Calculated properties

a Si dangling bond (backed by two C and one N) with Al substituted for the Si, near the interface of nitrided SiO2 on 4H-SiC(11-20) (d = 0.7 Å into 4H-SiC from interface 2) was studied in HISS (remark: one site in one model; a hybrid's energy for a metal is a doubtful reference; not checked against measurements), where its passivation reaction energy (negative if exothermic) exchanging atoms with fcc Al and Si (Fermi level at mid-gap of 4H-SiC) equals -1.20 eV.

Within DFT-r2SCAN, a Si dangling bond (backed by two Si and one O) with Al in place of the Si near the interface of HfO2/SiO2 on Si(001) (interface 4 (lower Si(001) face in contact with SiO2), 0.5 Å into the Si) (remark: one site in one model; not checked against measurements) is found to have a passivation reaction energy (negative if exothermic) exchanging atoms with fcc Al and Si (Fermi level at mid-gap of Si) of -0.65 eV.